Q: What does scalar-relativistic MP2 give for the S + Os system (two neutral atoms in free space) (lowest electronic state found, head-on collision, vs. center-of-mass energy) (remark: not checked against measurements)?
A: The internuclear separation at closest approach for E = 300 eV is 0.820 Å, the internuclear separation at closest approach for E = 1000 eV is 0.586 Å and the internuclear separation at closest approach for E = 3000 eV is 0.4139 Å.

Q: What does transition-state theory on r²SCAN+rVV10 give for the reaction MoO2Cl2 → MoO2Cl* + Cl* (dissociative adsorption) on bare (101) face of anatase-phase TiO₂ (cell cross-section 1.16 nm² parallel to the surface) (remark: this method missed its lab check on barriers; a lower path may exist)?
A: The log₁₀ of the first-order rate constant for reaction from the adsorbed state, in s⁻¹, at 100 °C is 10.0, the log₁₀ of the first-order rate constant for reaction from the adsorbed state, in s⁻¹, at 200 °C is 10.5, the log₁₀ of the first-order rate constant for reaction from the adsorbed state, in s⁻¹, at 300 °C is 10.8 and the log₁₀ of the first-order rate constant for reaction from the adsorbed state, in s⁻¹, at 400 °C is 11.0.

Q: What does r²SCAN ΔSCF give for a Pb_Ga center in monoclinic gallia (charge +1, on the Ga site with 6 O at 1.94 to 2.07 Å, atom: O with 2 Ga at 1.86 to 1.97 Å and 1 Pb at 2.11 Å, 2.1 Å from the defect) (remark: such values missed their lab check)?
A: The O 1s core-level shift relative to the same site in the perfect crystal is 0.56 eV, the O 1s core-level shift with respect to the site-averaged pristine bulk value is 0.34 eV, the O 1s initial-state CLS vs. the equivalent site in defect-free bulk is 0.92 eV and the core-hole screening component of the oxygen 1s XPS chemical shift vs. the same crystallographic site in the defect-free crystal is -0.36 eV.

Task: estimate the rev-vdW-DF2 result for the bond scission of adsorbed AlH(CH₃)₂F that gives AlH(CH₃)F* and CH₃* on the Al-terminated (110) surface of Al₃Ti (remark: this method puts whole depositions too far uphill).
Answer: reaction energy with each species adsorbed separately -0.04 eV

Q: What does HSE06 give for an Auᵢ center in monoclinic hafnium dioxide (charge 0, spin 1/2, about C1 symmetry, nucleus: Hf with 7 O at 2.03 to 2.29 Å, 4.39 Å from the atom with the most spin) (remark: hardly checked against measurements for such a metal; this charge is never the stable one; the isotropic part lacks core polarization)?
A: The ¹⁷⁷Hf principal hyperfine coupling constant (smallest in magnitude) is 27.0 MHz, the ¹⁷⁷Hf A-tensor eigenvalue of intermediate magnitude is 27.6 MHz and the largest-magnitude principal value of the ¹⁷⁷Hf hyperfine tensor is 31.8 MHz.

Task: estimate the r²SCAN+rVV10 with HSE06 band edges result for Si on Se's site in alpha-GeSe (space group Pnma) (remark: a further charge may be stable).
Answer: highest thermodynamically stable charge state 0.00 e and minimum stable charge state -2 e

Task: estimate the r²SCAN+rVV10 result for HCN adsorbate on the clean (111) surface of copper (molecular adsorbate, areal density 1.14 nm⁻²).
Answer: surface preparation energy (distortion to the adsorption geometry) 0.17 eV, energy cost of distorting the adsorbate from its free geometry to its adsorbed geometry 1.38 eV, interaction energy of adsorbate and substrate frozen in their adsorbed geometries -2.21 eV, ΔE_c,nl on adsorption (nonlocal dispersion term) -0.23 eV, adsorption ΔZPE 0.03 eV and highest harmonic wavenumber of the adsorbate 3020 cm-1

Task: estimate the PBE0-D3(BJ) result for gaseous NiCl.
Answer: magnitude of the dipole moment 4.74 D, orbital energy of the HOMO -6.70 eV, calculated frontier orbital energy gap 3.69 eV, vibrational zero-point energy 2.5 kJ mol⁻¹, standard molar entropy at 298 K 242 J/(mol K) and harmonic frequency of the mode with the highest IR intensity 426 cm-1

Task: estimate the r²SCAN+rVV10 result for a 6-atom Ag cluster on Ru(0001), with a full layer of H in fcc hollows (lowest-lying isomer found, unreacted with the support) (remark: this method missed its lab check).
Answer: energy released per atom when isolated adatoms aggregate into the cluster (positive if exothermic) 0.42 eV, binding energy of one atom to the rest of the adsorbed cluster, relative to an isolated adatom (positive if bound) 0.49 eV, formation energy per atom with respect to bulk metal 0.76 eV, mean adsorption energy per atom relative to free atoms (positive = exothermic) 2.41 eV, dissociation energy into adsorbed 4-atom and 2-atom clusters 0.72 eV and dissociation energy into adsorbed 3-atom and 3-atom clusters 0.68 eV

Task: estimate the rev-vdW-DF2//r²SCAN+rVV10 result for the reaction Ru(dmbd)(CO)3 → RuC9H10O3* (in which its C bonds to the surface's O; Ru(dmbd)(CO)3 = tricarbonyl(2,3-dimethylbutadiene)ruthenium) on hydroxylated monoclinic ZrO₂(1̄11) with 4.5 bridging OH nm⁻² (cell footprint 1.33 nm²) (remark: r2SCAN+rVV10 missed its lab check on barriers).
Answer: reaction barrier from the adsorbed state 0.95 eV and transition-state energy relative to the separated reactants 0.22 eV

Q: What does HSE06 on r²SCAN geometries give for one impact of a neutral 25 eV Ar atom on rearranged amorphous Si₃N₄ with NH₂ and NH groups (incident along the normal, on a line that passes 1.32 Å from N 3.1 Å below the top and 1.86 Å from N 2.8 Å below the top, slab at 0 K, at the moment of the greatest force on the projectile) (remark: not checked against measurements; one trajectory, not a mean; a learned potential made the glass)?
A: The potential energy with respect to the substrate at rest and the projectile at infinite separation is 13.88 eV.

Q: What does CCSD(T)//ωB97X-D3(BJ) give for the addition reaction MoO₂Cl₂ + BCl₃ → MoO(BCl₂O)Cl₃ in the gas phase (remark: not checked against measurements)?
A: The ΔH_r(T = 298 K) is -29.5 kJ mol⁻¹.

Task: estimate the r²SCAN on r²SCAN+rVV10 geometries result for one H2O molecule in amorphous Si2N2O (at one cell's bottleneck, centred 1.94 Å from the nearest atom of the undisturbed glass, closest contact H to O 1.62 Å) (remark: not checked against measurements; a learned potential made the glass; for the intact gas, which may also react with the glass; the gas reacts beyond the saddle).
Answer: E_a for permeation (highest transition state on the easiest route through the glass vs. the free gas) 2.57 eV and diffusion barrier (highest point on the lowest-barrier path through the glass, relative to the lowest-energy site) 3.04 eV

Q: What does CCSD(T)//ωB97X-D3(BJ) give for the gas-phase dissociation MoO(OMe)2 → MoO(OMe) + OCH3 (remark: not checked against measurements; some of this molecule's thresholds have a large triples correction; a ground state's spin is unsure)?
A: The dissociation energy at 0 K is 4.00 eV.

Q: What does r²SCAN+rVV10 give for a gain peak (mostly the O-H stretch of OH bonded to Hf and Si) in the infrared difference spectrum (after less before, reacting groups only, field normal to the surface, 20 cm-1 line width) of the step Hf-O-H* + SiH3(NiPr2) → Hf-O-SiH3* + HNiPr2 (earlier: HfCl4 binds at O-H and loses Cl as HCl, then H2O replaces the grafted group's Cl with OH, releasing HCl (three times)) on OH-terminated α-cristobalite SiO₂(101) with 4.9 single Si-OH groups per nm² (cell covering 1.6 square nanometres) (remark: such values missed their lab check in r2SCAN+rVV10; the product may have lower forms)?
A: The harmonic wavenumber is 3703 cm-1.

Q: What does r²SCAN+rVV10 give for a hexagonal wurtzite AlN(0001) slab between the C-terminated (111) surfaces of two TaC electrodes shorted together (8-cation-layer film, NaCl-type TaC coherently strained to it, single domain, atomically abrupt interfaces, polarization pointing from layer 1 to the last layer) (remark: not checked against measurements)?
A: The layer-resolved out-of-plane cation–anion polar shift (cation layer 7) is 0.61 Å and the layer-resolved out-of-plane cation–anion polar shift (cation layer 8) is 0.61 Å.

Task: estimate the HSE06 result for a Rh_Al center in alpha-aluminium oxide (space group R3̄c) (spin-polarized, total moment 0 μB at charge state 0 and 1 μB at charge state -1) (remark: from an extrapolated curve; such barriers missed their lab check, and real ones can be far lower).
Answer: classical electron trapping barrier from configuration-coordinate potential energy curves, defect charge 0 before capture 0.22 eV

Q: What does r²SCAN+rVV10 give for one Pd atom on a free-standing 1H-WSe₂ sheet missing one complete WSe_6 trigonal prism (at the site of strongest binding)?
A: The distance from the sheet's mid-plane is 0.00 Å, the Bader charge of Pd is -0.42 e, the Hirshfeld atomic spin moment, Pd is 0.19 μB, the total spin magnetic moment is 2 μB and the nearest-neighbour Pd–W distance is 2.70 Å.

Q: What does r²SCAN+rVV10 on rescaled r²SCAN geometries give for vacancy-trapped hydrogen in wolfram (space group Im3̄m) (exposed to H₂ gas at 1 bar, equilibrium vacancy population, compound formation suppressed) (remark: not checked against measurements; it has a very soft mode at the vacancy, so its vibrations are rough)?
A: The log₁₀ solubility of H (H/host atomic ratio) at 100 °C is -46.3, the log₁₀ solubility of H (H/host atomic ratio) at 400 °C is -26.5 and the log₁₀ solubility of H (H/host atomic ratio) at 800 °C is -17.3.

Q: What does B3LYP-D4/C-PCM give for the third transition state for Ge–O bond cleavage in Ge(OH)₃-OGeH₃ (GeO₂ cluster model) by H₃PO₄ in water (3 further explicit waters, etchant at 1 mol/L, associative path; at this point: Ge-O breaks)?
A: The Ge–O_LG distance (LG: leaving group) is 2.491 Å and the unsigned wavenumber of the imaginary mode is 79 cm-1.

Q: What does ωB97M-V//ωB97X-D3(BJ) give for SeOBr₂⁺ → Br⁺ + SeOBr in the gas phase (remark: not checked against measurements)?
A: The D(0 K) is 2.92 eV.

Q: What does LC-ωPBE-D3(BJ)/SMD//B3LYP-D4 with no outer waters give for the aqueous conversion of [CuI(H2O)3] (distorted tetrahedral, singlet) to [CuI(H2O)] (linear, singlet) (balanced by liquid water) (remark: not checked against measurements)?
A: The standard free energy change ΔG° at 25 °C is -14.0 kJ mol⁻¹.

Q: What does PBE0-D3(BJ)//ωB97X-D3(BJ) give for loss of neutral NH₃ on electron ionization of gas-phase W(NH₃) to leave W⁺ and 2 free electrons (remark: not checked against measurements)?
A: The thermodynamic energy threshold E_thr at 0 K is 8.58 eV.

Task: estimate the ωB97M-V//ωB97X-D3(BJ) result for the entrance-channel complex of the gas-phase RhCl(PF₃)₂ + Si₂H₆ → Rh(SiH₃)₂Cl(PF₃)₂ oxidative addition (calculated as a singlet) (remark: not checked against measurements).
Answer: relative enthalpy ΔH at 298 K (isolated reactants taken as zero) -95.4 kJ mol⁻¹